Simulation summary

crystal  space group  system  functional  result
Mg4Co  Ibam  -  WC  density of states within about 0.2 eV of the Fermi level 0.535 states/eV per atom; spin polarisation near the Fermi level -33.58 %; largest spin moment on one atom 1.012 μB
ZrMnZn3Hg  #160  uniaxial strain ε = +0.8% along [0001]  DFT (PBEsol)  density of states within about 0.2 eV of the Fermi level 0.466 states/eV per atom; spin polarisation near the Fermi level -31.20 %; largest spin moment on one atom 2.681 μB; energy relative to the unstrained cell 0.366 meV/atom; uniaxial stress, positive in tension 0.864 GPa